## reaction Ti(C6H6)* → Ti(cyclo[CCHCHCHCHCH])* + H* on Al-terminated Al3Ti(110)
harmonic transition-state theory on r²SCAN+rVV10//rev-vdW-DF2 results
remark: the same calculation in rev-vdW-DF2 missed its lab check on barriers; may include the slab's own magnetism
log₁₀(k_−1/s⁻¹), reverse step, per site with θ = 1 for each reacting adsorbate, T = 300 °C: 3.5

## Al(NMe2)3 adsorbed on α-cristobalite SiO2(101) with 2.4 OSiMe3 and 2.4 OH per nm², adsorbed as the whole molecule, 0.61 per square nanometre
r²SCAN+rVV10 results
remark: distant slab atoms move, so it may depend on the cell's size; one of several forms of this termination
shortest donor-H-to-acceptor distance in O-H···N hydrogen bonds from the surface: 1.74 Å
largest-magnitude change in Al-N bond length on adsorption (signed): 0.034 Å
largest-magnitude change in C-N bond length on adsorption (signed): 0.015 Å
largest-magnitude change in C-H bond length on adsorption (signed): -0.010 Å

## the gas-phase reaction VI → V + I
CCSD(T)//PBE0-D3(BJ) results
remark: a ground state's spin is unsure; a large T1 diagnostic
ΔH_diss(298 K) of the bond: 271.3 kJ/mol

## Nb–ligand bond scission in Nb(N(CH3)2)* forming Nb* and N(CH3)2* on NbSi2(10-12) with Si termination
RPBE//rev-vdW-DF2 results
remark: this method puts whole depositions too far uphill; the surface itself rearranges
ΔE_rxn (species adsorbed separately): 0.62 eV

## anatase TiO2 with 1 Er for Ti and 1 Ta for Ti in 8 formula units, lowest arrangement found, stress-free, space group P1
r²SCAN+rVV10 results
remark: not checked against measurements
maximum O displacement from the ideal position: 0.48 Å

## gaseous BH(NMe2)2⁺, doublet, cation of: bis(dimethylamino)borane
ωB97X-D3(BJ) results
net atomic charge of boron in the Hirshfeld scheme: 0.19 e
partial charge (Hirshfeld) of the lone H on central B: -0.03 e
least positive Hirshfeld partial charge on a dimethylamido (NMe2) ligand: 0.40 e
highest Hirshfeld charge on an NMe2 ligand: 0.44 e
Hirshfeld spin on B: -0.05
Hirshfeld spin density on the terminal H of the central B atom: 0.00

## hydroxylated (-111)-oriented monoclinic ZrO2 surface with 4.5 × 10¹⁴ bridging OH/cm², band of the bend of OH bonded to two Zr (the lower in wavenumber of 2 such; 2 modes per cell) at the reacting site after the step O-H* + HfCl4 → O-HfCl3* + HCl, 1.3 nm² supercell
DFT-PBEsol results
remark: not checked against measurements; the product may have lower forms; rough, from few k-points
IIR per cell (in-plane, x + y): 630 km/mol

## isolated Mo adatom on Ru(0001) whose top layer contains Pd at a fraction of 1/4
RPBE results
remark: not checked against measurements; the added element's arrangement is assumed
hopping diffusion barrier E_hop along the lowest-barrier direction: 1.490 eV

## In-Ga-Zn oxide (amorphous, 1:2:1 metal atomic ratio), O atom (bonded to 1 Ga and 2 Zn; 2.91 Å from the defect) at interstitial H (charge +1; as a hydroxyl; nearest metals Ga at 2.5 Å, Ga at 2.5 Å, In at 2.6 Å, Ga at 2.9 Å and Ga at 3.3 Å)
LAK on r²SCAN geometries results
remark: such values missed their lab check; a learned potential made the glass
¹⁷O quadrupolar coupling constant C_Q: 4.92 MHz

## MgO [Fm-3m], P on O's site, net spin 1 μB at charge +4 and 0 μB at charge +3
HSE06 + one-dimensional multiphonon theory results
remark: it has rearranged away from the named sites; one charge is never the lowest (negative U); an unsure charge correction; the repulsion is overstated; such values missed their lab check badly, and real capture can be far faster
direct non-radiative multiphonon capture cross-section for holes at 300 K, defect initially in charge state +3: 2.3e-23 cm²
direct non-radiative multiphonon capture cross-section for holes at 450 K, defect initially in charge state +3: 2.2e-22 cm²
hole trapping coefficient at 300 K via direct multiphonon emission, trap charge state +3 prior to capture: 1.8e-16 cm³/s
thermal activation energy of σp near 300 K, hole capture by the defect in charge state +3: 0.16 eV

## molecular O2 at an interstitial site in a-In-Zn-O (In:Zn atomic ratio 1:2), at a site beside a void where it rests at charge 0 as a triplet O2 molecule, with O bonded to In at 2.52 Å, In at 2.55 Å, and O bonded to Zn at 2.49 Å
hybrid DFT (HSE06) results
remark: a learned potential made the glass; not checked against measurements, and a related check on crystals missed; one site in one model
E_CBM - E(-1/0): 0.78 eV

## face-centered cubic iridium, F at an interstitial site (F(i)), in the lowest-energy configuration along its migration path
DFT (r2SCAN) results
remark: the same calculation in PBEsol missed its lab check
Ω_rel: 14.2 Å^3

## non-crystalline InGaZnO4 formed by cooling at 270 kelvin per picosecond, O atom (bonded to 1 In, 2 Ga and 1 Zn at 1.92 to 2.23 Å), pristine, quenched model 1
LAK on r²SCAN geometries results
remark: such values missed their lab check; a learned potential made the glass
¹⁷O quadrupolar coupling constant C_Q: -2.38 MHz

## glassy Si3N4, reaction Si-N + NH3 → Si-NH2 + H-N of one molecule with one Si-N bond, for one 1.8 Å Si–N bond chosen for its low-energy transition state, attacked Si coordinated by 4 N, leaving N by 3 Si, Si–N–Si angles 114° and 115° to that bond
r²SCAN+rVV10 results
remark: this method missed its lab check on reaction energies; a learned potential made the glass; other bonds change too; the attacked bond doesn't fully break
ΔE_rxn (vs. free molecule + empty glass, negative = favourable): 0.47 eV

## amorphous indium zinc oxide with an atomic In:Zn ratio of 1:1, In atom (neighbours O at 2.11, 2.16, 2.20, 2.27 and 2.36 Å; H at 1.96 Å; nearest metal Zn at 3.38 Å; 1.96 Å from the defect) at an O vacancy holding two H (charge +2; as one H on metal and a hydroxyl; the missing O was bonded to 4 In; nearest metals In at 2.0 Å, In at 2.1 Å, In at 2.4 Å, In at 2.6 Å and In at 3.5 Å)
DFT (r2SCAN) results
remark: such values missed their lab check, which had only other elements; a learned potential made the glass
¹¹⁵In nuclear quadrupole coupling constant (C_Q): 193 MHz
EFG asymmetry parameter η: 0.68

## tBuNH2 adsorbed on hydroxylated α-Al2O3(0001), with 15.3 bridging OH per nm², adsorbed as the whole molecule, 0.73 per square nanometre
r²SCAN+rVV10 results
net Bader charge of the adsorbate: 0.01 e
ΔE_vac on adsorption: -0.08 eV

## polar orthorhombic (Pca21) Hf0.5Zr0.5O2 with Gd on 6.25% of the cation sites and compensating vacancies on 1.56% of the O sites, (111) film at -1% biaxial strain, one quasi-random Hf15Zr15Gd2O63 cell, uniform polarization reversal through the tetragonal structure
r²SCAN+rVV10 results
remark: not checked against measurements; the tetragonal structure is distorted
ferroelectric switching barrier: 53.5 meV per formula unit
relative energy of the reversed state (initial state = 0, dopants not redistributed): 25.0 meV per formula unit
Ps = ΔP/2 along the c axis: 50.6 μC cm⁻²
out-of-plane component of the spontaneous polarization (Ps): 29.8 μC cm⁻²

## the gas-phase reaction [Ga(OEt)3]2 → 2 Ga(OEt)3
PBE0-D3(BJ) results
remark: not checked against measurements
ΔH_diss at 298 K: 203.5 kJ/mol
ΔrS(298 K, 1 bar): 199 J/(mol K)

## isolated neutral Mg–Rh atom pair, lowest electronic state found, head-on collision, vs. center-of-mass energy
scalar-relativistic PBE0 results
remark: not checked against measurements
r_min at 1000 eV: 0.507 Å
r_min at 3000 eV: 0.3374 Å

## amorphous In-Ga-Zn oxide (In:Ga:Zn = 3:1:1), O atom (neighbours In at 2.10 Å (which has 6 O), In at 2.12 Å (5 O), In at 2.14 Å (6 O)), defect-free, quenched sample 3, 1 eV broadening, energy scale calibrated to ZnO's measured peak
r²SCAN with a full core hole results
remark: not checked against measurements; a learned potential made the glass
peak absorption cross section at the oxygen K edge (1st peak out of 3): 1.14 Mb
σ_peak (O K-edge, 2nd of 3 peaks): 0.72 Mb
O K-edge XANES peak cross-section (peak 3 of 3): 0.62 Mb

## second intermediate in the aqueous cleavage of the Si-Si bond of SiH2(SiH3)-SiH3 (a cluster model of silicon) by water (helped by NH3), 3 further explicit waters, etchant at 1 mol/L, associative path; at this point: with the bond broken and a new group on the center
B3LYP-D4/C-PCM results
Si–Si_LG distance (LG: leaving group): 4.148 Å
length of the new Si-O bond: 1.666 Å
angle subtended at the central atom by the added group and the leaving group: 44 degrees

## Mg at the Σ11 (113)[1-10] symmetric tilt grain boundary in fcc Cu, 1.18 solute atoms per nm²
DFT (r2SCAN) results
remark: this method missed its lab check
impurity segregation energy at its preferred segregation site, relative to its preferred site in bulk copper (negative if bound): -0.24 eV

## Ruddlesden-Popper Sr3Ti2O7 supercell (2 f.u.) in which Sn replaces 2 of the Ti atoms, lowest-energy configuration in the search, zero-stress geometry, symmetry P21/m
DD-PBE0 on r²SCAN+rVV10 geometries results
remark: not checked against measurements
calculated VBM–CBM gap: 5.47 eV

## In-Ga-Zn oxide (amorphous, 2:1:1 metal atomic ratio), O atom (bonded to 1 In and 2 Ga at 1.84 to 2.31 Å), pristine, quenched model 5
r²SCAN with semicore states results
remark: such values missed their lab check; a learned potential made the glass
¹⁷O quadrupolar coupling constant C_Q: 4.33 MHz

## bare cubic TaN(100), distorted, C atom (in C4F2; bonded to F and 2 C) of reacted hexafluorobutadiene (split into C4F2 (on N and Ta) and 4 × F (on Ta)), coverage 0.65 per nm²
r²SCAN ΔSCF on r²SCAN+rVV10 geometries results
remark: its lab check passed, but had no case like this; the thin slab distorts; the surface is metastable, as it has a lower form; the slab is probably too thin, so it may be 0.4 eV off; other products may be lower
EB(C 1s) (EF = 0, calibrated to one experimental line): 286.10 eV

## uncovered (110) face of molybdenum, Si atom (bonded to H and 3 Cl) of intact adsorbed SiHCl3, 0.89 nm⁻² coverage
PBEsol ΔSCF on r²SCAN+rVV10 geometries results
remark: not checked against measurements; at best metastable, as a reacted form is lower
Si 2p3/2 XPS chemical shift with respect to Si bound to H and 3 Cl in gas-phase SiHCl3, aligned to the vacuum level by adding the adsorbate-free surface's work function: -1.86 eV

## LiPd2Sn [Fm-3m], r2SCAN structure
hybrid DFT (HSE06) results
remark: the lattice has imaginary phonons at 295 K in one or more functionals
product of bulk resistivity and electron mean free path, ρ₀λ, for constant mean free path: 8.30 ×10⁻¹⁶ Ω m²

## the gas-phase reaction HiPr-amd → CH3CH(CH3)NHC(CH3)N + CH3CHCH3, HiPr-amd: N,N'-diisopropylacetamidine
a collision-limit estimate on ωB97M-V//PBE0-D3(BJ) with Lindemann falloff results
remark: not checked against measurements
log10 of an upper bound on the rate constant in s⁻¹ at 300 °C, in 100 Pa of N2: -8.6

## the gas-phase dissociative ionization e⁻ + Mo(OAc)3 → Mo(OAc)2 + OAc⁺ (rearranged) + 2 e⁻
ωB97M-V//ωB97X-D3(BJ) results
remark: not checked against measurements
thermodynamic threshold energy at 0 K: 11.89 eV

## non-crystalline In2O3, In atom (bonded to 5 O at 2.09 to 2.16 Å), pristine, quenched model 4
DFT (r2SCAN) results
remark: such values missed their lab check, which had only other elements; a learned potential made the glass
¹¹⁵In nuclear quadrupole coupling constant (C_Q): 227 MHz
EFG asymmetry parameter η: 0.53

## reaction Mo(N(CH3)2)4(g) + 6 SiH2Cl2(g) → MoSi2(s) + 4 SiHCl3(g) + 4 CH3NCH2(g) + 6 H2(g)
optB88-vdW//rev-vdW-DF2 results
remark: this method missed its lab check, putting depositions too far uphill
electronic contribution to the reaction energy: 1.88 eV
ΔG at 200 °C with each gas at 1 bar: -3.08 eV
ΔG at 300 °C with each gas at 1 bar: -3.95 eV
ΔG at 400 °C with each gas at 1 bar: -4.82 eV

## NbFCl2⁺ formation from gaseous NbFCl3⁺ by neutral loss of Cl
ωB97M-V//ωB97X-D3(BJ) results
remark: not checked against measurements
energy change on dissociation at 0 K: 4.25 eV